First-principles data

According to r²SCAN, delta-HfN (+1.2% uniaxial strain along [111]) has a lattice constant a of 4.533 Å, a density of 13.73 g/cm³, a mean distance to the nearest neighbour of 2.266 Å, a shortest distance from Hf to its first shell of neighbours of 2.266 Å, a longest distance from Hf to its first shell of neighbours of 2.266 Å and a mean transverse strain of -0.351 %. Experiment gives unstrained HfN (Fm-3m) a density of 14 g/cm³ (theoretical density). Experiment gives unstrained HfN (fcc, Fm-3m) a = 4.518 Å.

According to r²SCAN, ordered Mg0.6Zn0.4S0.6Se0.4 (R3m) (at 1 GPa) has a lattice constant a of 3.988 Å, a lattice constant c of 48.77 Å, a density of 3.394 g/cm³, a mean distance to the nearest neighbour of 2.394 Å, a shortest distance from Zn to its first shell of neighbours of 2.326 Å and a longest distance from Zn to its first shell of neighbours of 2.450 Å.

According to r²SCAN, AlB4N5 (I-4m2) (-1% uniaxial strain along [110]) has a lattice constant a of 2.637 Å, a lattice constant c of 19.19 Å, a density of 3.490 g/cm³, a mean distance to the nearest neighbour of 1.611 Å, a shortest distance from N to its first shell of neighbours of 1.587 Å and a longest distance from N to its first shell of neighbours of 1.595 Å.

According to r²SCAN, B2NP (Pmc21) (+3.6% biaxial strain in the (001) plane) has a lattice constant a of 2.989 Å, a lattice constant b of 5.212 Å, a lattice constant c of 4.763 Å, a density of 2.981 g/cm³, a mean distance to the nearest neighbour of 1.737 Å and a shortest distance from P to its first shell of neighbours of 1.933 Å.

According to r²SCAN, Al6PAs5 (P-4m2) (at 2 GPa) has a lattice constant a of 3.958 Å, a lattice constant c of 16.78 Å, a density of 3.584 g/cm³, a mean distance to the nearest neighbour of 2.419 Å, a shortest distance from As to its first shell of neighbours of 2.432 Å and a longest distance from As to its first shell of neighbours of 2.433 Å.

At the r²SCAN level, Ir (I4/mmm) shows a lattice constant a of 3.335 Å, a lattice constant c of 2.653 Å and a mean distance from the Ir site to its 10 nearest neighbours of 2.695 Å.

According to r²SCAN+D3(BJ), InGa5Te3Se3 (Cm) has a lattice constant a of 17.18 Å, a lattice constant b of 3.966 Å, a lattice constant c of 10.36 Å, a density of 5.252 g/cm³, a mean distance to the nearest neighbour of 2.511 Å and a β of the conventional cell of 104.0 °.

At the r²SCAN level, Zn6S3SeTe2 (P3m1) shows a lattice constant a of 4.019 Å, a lattice constant c of 19.70 Å, a density of 4.956 g/cm³ and a mean distance to the nearest neighbour of 2.417 Å.

At the HSE level, ordered Hg0.4Zn0.6S (R3m) (+1% uniaxial strain along [11-20]) shows a lattice constant a of 3.958 Å, a lattice constant c of 49.02 Å, a density of 5.633 g/cm³, a mean distance to the nearest neighbour of 2.389 Å, a shortest distance from S to its first shell of neighbours of 2.336 Å and a longest distance from S to its first shell of neighbours of 2.528 Å.

At the r²SCAN level, ScZnAlO4 (R3m) shows a lattice constant a of 3.221 Å, a lattice constant c of 25.31 Å, a density of 4.409 g/cm³, a mean distance to the nearest neighbour of 1.927 Å, a shortest distance from Al to its first shell of neighbours of 1.860 Å and a longest distance from Al to its first shell of neighbours of 1.881 Å.

At the r²SCAN level, HfTaPt10 (C2/m) (-2% biaxial strain in the (001) plane) shows a lattice constant a of 7.738 Å, a lattice constant b of 7.880 Å, a lattice constant c of 6.387 Å, a density of 20.67 g/cm³, a mean distance to the nearest neighbour of 2.737 Å and a shortest distance from Pt to its first shell of neighbours of 2.716 Å.

At the r²SCAN level, CaAuCuGe2 (I-4m2) shows a lattice constant a of 4.256 Å, a lattice constant c of 10.41 Å, a density of 7.851 g/cm³ and a mean distance to the nearest neighbour of 2.644 Å.

At the r²SCAN level, InAlAsSb (Pmm2) (at 2 GPa) shows a lattice constant a of 4.259 Å, a lattice constant b of 4.307 Å, a lattice constant c of 6.066 Å, a density of 5.052 g/cm³, a mean distance to the nearest neighbour of 2.561 Å and a shortest distance from Al to its first shell of neighbours of 2.490 Å.

According to r²SCAN, IrCo3Al4 (P4/mmm) has a lattice constant a of 2.879 Å, a lattice constant c of 11.44 Å, a density of 8.354 g/cm³ and a mean distance to the nearest neighbour of 2.474 Å.

According to r²SCAN, AgHg2AlSe4 (I-42m) has a lattice constant a of 6.093 Å, a lattice constant c of 11.64 Å, a density of 6.547 g/cm³ and a mean distance to the nearest neighbour of 2.504 Å.

At the r²SCAN level, RbSnInBr4Cl2 (C2) shows a lattice constant a of 7.121 Å, a lattice constant b of 12.90 Å, a lattice constant c of 7.316 Å, a density of 3.511 g/cm³, a mean distance to the nearest neighbour of 2.728 Å and a β of the conventional cell of 93.05 °.

According to r²SCAN, BeO (I4/m) (+4.5% biaxial strain in the (001) plane) has a lattice constant a of 7.100 Å, a lattice constant c of 2.715 Å, a density of 2.428 g/cm³, a mean distance to the nearest neighbour of 1.639 Å, a shortest distance from O to its first shell of neighbours of 1.639 Å and a longest distance from O to its first shell of neighbours of 1.767 Å. As measured, unstrained BeO (P63mc) has a density of 3.01 g/cm³ (theoretical density).

At the r²SCAN level, B1 ZnO (-0.5% uniaxial strain along [111]) shows a lattice constant a of 4.265 Å, a density of 6.970 g/cm³, a mean distance to the nearest neighbour of 2.132 Å, a shortest distance from O to its first shell of neighbours of 2.132 Å, a longest distance from O to its first shell of neighbours of 2.132 Å and a mean transverse strain of 0.144 %. In experiments on ZnO (rocksalt, Fm-3m), a = 4.275 Å (high-pressure phase, X-ray diffraction). In experiments on unstrained ZnO (rock salt, Fm-3m), the density is 6.91 g/cm³.

At the r²SCAN+D3(BJ) level, ordered In0.25Al0.25Ga0.5Te0.25Se0.75 (Cm) (+1.6% biaxial strain in the (100) plane) shows a lattice constant a of 16.77 Å, a lattice constant b of 3.952 Å, a lattice constant c of 6.851 Å, a density of 4.765 g/cm³, a mean distance to the nearest neighbour of 2.533 Å and a shortest distance from In to its first shell of neighbours of 2.583 Å.

At the HSE06+D3 level, InBiCl6 (P312) shows a lattice constant a of 6.743 Å, a lattice constant c of 6.195 Å, a density of 3.652 g/cm³ and a mean distance to the nearest neighbour of 2.557 Å.

At the r²SCAN level, WAlO4 (Cmmm) (+1% biaxial strain in the (001) plane) shows a lattice constant a of 6.396 Å, a lattice constant b of 6.702 Å, a lattice constant c of 2.810 Å, a density of 7.577 g/cm³, a mean distance to the nearest neighbour of 1.909 Å and a shortest distance from Al to its first shell of neighbours of 1.900 Å. When unstrained WAlO4 (C2/m) is measured, the density is 7.69 g/cm³ (single crystal).

According to r²SCAN, B3 BeTe has a lattice constant a of 5.663 Å, a density of 4.998 g/cm³, a mean distance to the nearest neighbour of 2.452 Å, a shortest distance from Be to its first shell of neighbours of 2.452 Å and a longest distance from Be to its first shell of neighbours of 2.452 Å. Experimentally, BeTe (F-43m) has a = 5.626 Å (sphalerite, 298 K) and a density of 5.09 g/cm³ (zincblende, calculated density).

According to r²SCAN, Cd2Zn3Te5 (I-4m2) has a lattice constant a of 4.437 Å, a lattice constant c of 31.63 Å, a density of 5.647 g/cm³ and a mean distance to the nearest neighbour of 2.695 Å.

At the r²SCAN level, AlBN2 (Pmc21) (-2.4% biaxial strain in the (100) plane) shows a lattice constant a of 2.862 Å, a lattice constant b of 4.883 Å, a lattice constant c of 4.445 Å, a density of 3.518 g/cm³, a mean distance to the nearest neighbour of 1.639 Å and a shortest distance from B to its first shell of neighbours of 1.529 Å.